First-principles data

Formula, Symmetry, Functional, Bulk modulus B0 [GPa]
Na2TaNbO6, Fm-3m, PBEsol, 201